DFT results

DFT-r2SCAN run on Sn5Ge3 [Cm], +2% uniaxial strain along [010] finished: mean density of states in a window of roughly ±0.2 eV centred on E_F = 0.054 states/eV per atom, total energy per atom referenced to zero strain = 2.835 meV/atom, uniaxial stress (+ tensile, − compressive) = 1.552 GPa